Compound	Symmetry	Functional	Ag–Ag nearest-neighbor distance [Å]	NN Ag–Bi separation [Å]	NN Ba–Bi separation [Å]
BaAg6Bi2	P4/mmm	r2SCAN+rVV10	2.82	2.89	3.71